Calculated properties

Within PBEsol, a (010)-oriented surface of monoclinic RuRh2Pt6 (space group C2/m, monoclinic) (film 3.9 angstroms in thickness) is found to have an electronic density of states near the Fermi level (within about 0.2 eV) of 1.699 states/eV per atom. A (100)-oriented surface of tetragonal UPS (space group P4/nmm, tetragonal) (film 7.4 angstroms in thickness) was studied in PBEsol+SOC, where its electronic density of states near the Fermi level (within about 0.2 eV) equals 1.659 states/eV per atom, its highest spin magnetic moment among all atomic sites equals 1.498 μB and its magnitude of the largest atomic orbital magnetic moment equals 1.823 μB. A (110)-oriented film of Ru2CoCuAl4 (thickness of about 8 Å, with substitution of the outermost Al by Ni) was studied in PBEsol, where its electronic density of states near the Fermi level (within about 0.2 eV) equals 1.192 states/eV per atom, its electron spin polarization in an energy window around EF equals -21.17 % and its highest spin magnetic moment among all atomic sites equals 1.329 μB. Within r2SCAN+D3(BJ), a (100)-oriented surface of tetragonal Pd4Au3Al (space group I4/mmm, tetragonal) (film 6.1 angstroms in thickness) is found to have an electronic density of states near the Fermi level (within about 0.2 eV) of 0.447 states/eV per atom. The (11-20) surface of Hf3O (space group P6322) (13.8 Å film) was studied in PBEsol, where its electronic density of states near the Fermi level (within about 0.2 eV) equals 0.708 states/eV per atom. A (001)-oriented surface of cubic LaIrGe (space group P213, cubic) (film 9.7 angstroms in thickness) was studied in HSEsol+SOC, where its electronic density of states near the Fermi level (within about 0.2 eV) equals 0.460 states/eV per atom. A (110)-oriented surface of tetragonal AgCu (space group P4/mmm, tetragonal) (film 8.2 angstroms in thickness) was studied in HSE06 (remark: doubtful), where its electronic density of states near the Fermi level (within about 0.2 eV) equals 0.274 states/eV per atom. Within PBEsol, a (010)-oriented surface of orthorhombic MgInBi (space group Pnma, orthorhombic) (film 10.0 angstroms in thickness) is found to have an electronic density of states near the Fermi level (within about 0.2 eV) of 0.374 states/eV per atom. A (110)-oriented surface of tetragonal FePt2Zn (space group P4/mmm, tetragonal) (film 7.8 angstroms in thickness) was studied in PBEsol, where its electronic density of states near the Fermi level (within about 0.2 eV) equals 0.714 states/eV per atom and its highest spin magnetic moment among all atomic sites equals 3.137 μB. Within r2SCAN, triclinic Mg4In5Ga (space group P-1, triclinic) is found to have an electronic density of states near the Fermi level (within about 0.2 eV) of 0.343 states/eV per atom. A (10-10) film of ScZr2N3 (about 11 Å thick ({211} on the underlying cubic axes), with C for the outermost N) was studied in BEEF-vdW, where its electronic density of states near the Fermi level (within about 0.2 eV) equals 0.500 states/eV per atom. A (110)-oriented surface of tetragonal HfZr2Zn3 (space group P4/mmm, tetragonal) (film 4.6 angstroms in thickness) was studied in r2SCAN (remark: doubtful: the cell's symmetry or starting geometry may have kept it from a lower structure), where its electronic density of states near the Fermi level (within about 0.2 eV) equals 1.363 states/eV per atom. A (10-10)-oriented surface of hexagonal Ti2RuAl3 (space group P63/mmc, hexagonal) (film 8.8 angstroms in thickness) was studied in PBEsol, where its electronic density of states near the Fermi level (within about 0.2 eV) equals 1.106 states/eV per atom. Within PBEsol, a (001)-oriented surface of monoclinic Pt8PdAl2 (space group C2/m, monoclinic) (film 11.9 angstroms in thickness) is found to have an electronic density of states near the Fermi level (within about 0.2 eV) of 0.867 states/eV per atom. α-VIr (space group Cmmm, orthorhombic) was studied in LDA, where its electronic density of states near the Fermi level (within about 0.2 eV) equals 0.666 states/eV per atom and its average electron speed at the Fermi level equals 2.740 10⁵ m/s. A (010)-oriented film of TaMoSi (~12 Å thick ({100} of the parent tetragonal lattice), outermost Ta replaced by Ti) was studied in r2SCAN, where its electronic density of states near the Fermi level (within about 0.2 eV) equals 0.591 states/eV per atom, its electron spin polarization in an energy window around EF equals 7.66 % and its highest spin magnetic moment among all atomic sites equals 0.795 μB. A (110)-oriented surface of orthorhombic Ti3Ge (space group Cmcm, orthorhombic) (film 10.0 angstroms in thickness) was studied in PBEsol, where its electronic density of states near the Fermi level (within about 0.2 eV) equals 1.040 states/eV per atom. Within TASK, hexagonal Pt3Sn (space group P63/mmc, hexagonal) is found to have an electronic density of states near the Fermi level (within about 0.2 eV) of 0.478 states/eV per atom. Within LDA, MnCoTe2 (space group P-4m2) (remark: doubtful) is found to have an electronic density of states near the Fermi level (within about 0.2 eV) of 1.069 states/eV per atom, an average electron speed at the Fermi level of 1.942 10⁵ m/s, an electron spin polarization in an energy window around EF of 4.83 % and a highest spin magnetic moment among all atomic sites of 2.781 μB. Within LDA, a (100) film of AgIn (about 13 Å thick (on the ordered crystal's own axes), with Bi for the outermost In) is found to have an electronic density of states near the Fermi level (within about 0.2 eV) of 0.350 states/eV per atom. A (010)-oriented surface of triclinic MnIr2Ni6 (space group P-1, triclinic) (film 8.5 angstroms in thickness) was studied in PBEsol (remark: not the ground state; doubtful: the cell isn't fully relaxed), where its electronic density of states near the Fermi level (within about 0.2 eV) equals 1.651 states/eV per atom, its electron spin polarization in an energy window around EF equals 19.18 % and its highest spin magnetic moment among all atomic sites equals 2.707 μB. A (001)-oriented film of Y2PtSi (thickness: approx. 7 Å, indexing: ordered cell, substitution: La for outermost Y) was studied in r2SCAN, where its electronic density of states near the Fermi level (within about 0.2 eV) equals 0.281 states/eV per atom. The (010) surface of Au3Ge2 (space group P-1) (5.3 Å film) was studied in HSE06, where its electronic density of states near the Fermi level (within about 0.2 eV) equals 0.320 states/eV per atom. Within r2SCAN, a (101)-oriented film of Mn2Co4Ga2C (thickness: approx. 8 Å, indexing: ordered cell, substitution: Ni for outermost Co) is found to have an electronic density of states near the Fermi level (within about 0.2 eV) of 0.430 states/eV per atom, an electron spin polarization in an energy window around EF of 3.76 % and a highest spin magnetic moment among all atomic sites of 3.462 μB.